PET-OMat-S (machine-learned potential) gives SnPbTe2 [P4/mmm] (+1.6% uniaxial strain along [001]) an energy difference ΔE with respect to the unstrained lattice of 2.480 meV/atom and a uniaxial tensile stress (negative in compression) of 1.389 GPa.

PBE predicts that MgZnO2 [P-4m2] (+2.4% biaxial strain in the (100) plane) has an energy difference ΔE with respect to the unstrained lattice of 9.203 meV/atom and an average in-plane normal stress (+ tensile, − compressive) of 5.123 GPa.

PET-OMAD-S (machine-learned potential) gives GeSc2Se2Te2 [Imm2] (-3.6% uniaxial strain along [001], other dimensions held) an energy difference ΔE with respect to the unstrained lattice of 15.37 meV/atom and a uniaxial tensile stress (negative in compression) of -5.716 GPa.

PBEsol predicts that KMgBi [P4/nmm] (+1.5% shear strain between [100] and [001]) has an energy difference ΔE with respect to the unstrained lattice of 0.229 meV/atom and a tangential stress of 0.148 GPa.

PBEsol gives In3GaP3As [R3m] (+1% biaxial strain in the (0001) plane) an energy difference ΔE with respect to the unstrained lattice of 1.979 meV/atom and an average in-plane normal stress (+ tensile, − compressive) of 1.308 GPa.

GFN1-xTB (tight binding) gives SiGe9 [Imm2] (-1% biaxial strain in the (100) plane) an energy difference ΔE with respect to the unstrained lattice of 1.962 meV/atom and an average in-plane normal stress (+ tensile, − compressive) of -1.270 GPa.

PBEsol gives Li2NaF3 [P2/m] (+0.5% biaxial strain in the (010) plane) an energy difference ΔE with respect to the unstrained lattice of 0.035 meV/atom and an average in-plane normal stress (+ tensile, − compressive) of 0.641 GPa.

PBEsol gives Mg2CdZnO4 [P4/mmm] (-3% biaxial strain in the (001) plane) an energy difference ΔE with respect to the unstrained lattice of 18.99 meV/atom and an average in-plane normal stress (+ tensile, − compressive) of -9.871 GPa.

MACE-MPA-0 (machine-learned potential) gives GaTlPAs [P3m1] (+2% uniaxial strain along [0001]) an energy difference ΔE with respect to the unstrained lattice of 2.575 meV/atom and a uniaxial tensile stress (negative in compression) of 1.601 GPa.

PBEsol+D3 predicts that NaNO2 [Imm2] (+2% uniaxial strain along [010]) has an energy difference ΔE with respect to the unstrained lattice of 0.836 meV/atom and a uniaxial tensile stress (negative in compression) of 1.003 GPa.

MACE-MPA-0 (machine-learned potential) gives Mg2AsI [R3m] (+1.5% uniaxial strain along [11-20]) an energy difference ΔE with respect to the unstrained lattice of 0.914 meV/atom and a uniaxial tensile stress (negative in compression) of 0.606 GPa.

PBE+D3 predicts that InAgAu3 [P3m1] (-2% biaxial strain in the (0001) plane) (remark: doubtful) has an energy difference ΔE with respect to the unstrained lattice of 4.335 meV/atom.

PET-MAD-S 1.6 (machine-learned potential) predicts that Hf4ZrN5 [I4/mmm] (+2% biaxial strain in the (001) plane) has an energy difference ΔE with respect to the unstrained lattice of 15.42 meV/atom and an average in-plane normal stress (+ tensile, − compressive) of 10.01 GPa.

PET-OMAD-S (machine-learned potential) predicts that WTiO5 [Pmc21] (-1% biaxial strain in the (001) plane) has an energy difference ΔE with respect to the unstrained lattice of 0.453 meV/atom and an average in-plane normal stress (+ tensile, − compressive) of -0.455 GPa.

PET-OMAD-S (machine-learned potential) gives InAl3As4 [P-43m] (+1.5% uniaxial strain along [001]) an energy difference ΔE with respect to the unstrained lattice of 1.006 meV/atom and a uniaxial tensile stress (negative in compression) of 0.897 GPa.

PBEsol predicts that GaIn2PAs2 [P-4m2] (+1% biaxial strain in the (001) plane) has an energy difference ΔE with respect to the unstrained lattice of 1.328 meV/atom and an average in-plane normal stress (+ tensile, − compressive) of 0.859 GPa.

LDA gives AlGaIn2O6 [Cm] (+2.25% uniaxial strain along [010], other dimensions held) an energy difference ΔE with respect to the unstrained lattice of 3.498 meV/atom and a uniaxial tensile stress (negative in compression) of 4.948 GPa.

PET-OMAD-S (machine-learned potential) gives Nb3VCN3 [Pmm2] (+2% uniaxial strain along [010], other dimensions held) an energy difference ΔE with respect to the unstrained lattice of 7.039 meV/atom and a uniaxial tensile stress (negative in compression) of 10.61 GPa.

PET-MAD-S 1.6 (machine-learned potential) gives Ga2SbAs [P3m1] (+2% biaxial strain in the (0001) plane) an energy difference ΔE with respect to the unstrained lattice of 7.853 meV/atom and an average in-plane normal stress (+ tensile, − compressive) of 2.391 GPa.

rigid-ion Morse (force field) gives GeSi2O6 [C2] (+3% shear strain between [100] and [010]) an energy difference ΔE with respect to the unstrained lattice of 1.367 meV/atom and a tangential stress of 1.062 GPa.

PBEsol gives ZrAl3-type Pd3Tl [I4/mmm] (+0.5% biaxial strain in the (110) plane) an energy difference ΔE with respect to the unstrained lattice of 0.499 meV/atom and an average in-plane normal stress (+ tensile, − compressive) of 1.013 GPa.

MACE-MPA-0 (machine-learned potential) predicts that La3Sc [Imm2] (+2.4% uniaxial strain along [010]) has an energy difference ΔE with respect to the unstrained lattice of 3.230 meV/atom and a uniaxial tensile stress (negative in compression) of 1.225 GPa.

PBEsol predicts that a freestanding sheet of SnCuO2 (+2.25% biaxial strain in its plane) has an energy difference ΔE with respect to the unstrained lattice of 11.38 meV/atom and a mean in-plane 2D stress (positive = tensile) of 2.270 N/m.

PBE predicts that Ge2STe [Cm] (+2.4% uniaxial strain along [100]) has an energy difference ΔE with respect to the unstrained lattice of 0.986 meV/atom and a uniaxial tensile stress (negative in compression) of 0.520 GPa.

PET-OMAD-S (machine-learned potential) gives SnGeSi14 [P-42m] (+1.5% uniaxial strain along [001]) an energy difference ΔE with respect to the unstrained lattice of 1.433 meV/atom and a uniaxial tensile stress (negative in compression) of 1.428 GPa.

rigid-ion Morse (force field) predicts that Ba2ZrTiO6 [P4/mmm] (+3% biaxial strain in the (110) plane, other dimensions held) has an energy difference ΔE with respect to the unstrained lattice of 27.16 meV/atom and an average in-plane normal stress (+ tensile, − compressive) of 9.633 GPa.

PBEsol predicts that high quartz (SiO2) (+2% uniaxial strain along [0001]) has an energy difference ΔE with respect to the unstrained lattice of 1.705 meV/atom and a uniaxial tensile stress (negative in compression) of 2.047 GPa.

GFN1-xTB (tight binding) predicts that Ge3Si2 [R3m] (+1.5% biaxial strain in the (100) plane) has an energy difference ΔE with respect to the unstrained lattice of 4.820 meV/atom and an average in-plane normal stress (+ tensile, − compressive) of 2.132 GPa.

PET-OMAD-S (machine-learned potential) gives CrB4 [Immm] (+3% biaxial strain in the (010) plane, other dimensions held) an energy difference ΔE with respect to the unstrained lattice of 29.85 meV/atom and an average in-plane normal stress (+ tensile, − compressive) of 20.80 GPa.

PBEsol gives TiZrO4 [I-4m2] (-1% biaxial strain in the (001) plane) an energy difference ΔE with respect to the unstrained lattice of 2.129 meV/atom and an average in-plane normal stress (+ tensile, − compressive) of -2.610 GPa.

GFN1-xTB (tight binding) gives a sheet of GeC (+0.8% uniaxial strain along a shortest lattice vector) an energy difference ΔE with respect to the unstrained lattice of 1.071 meV/atom and a uniaxial membrane stress (negative in compression) of 0.922 N/m.

LDA predicts that ZrTiSe4 [I-4m2] (+4.5% biaxial strain in the (001) plane) has an energy difference ΔE with respect to the unstrained lattice of 50.72 meV/atom and an average in-plane normal stress (+ tensile, − compressive) of 7.295 GPa.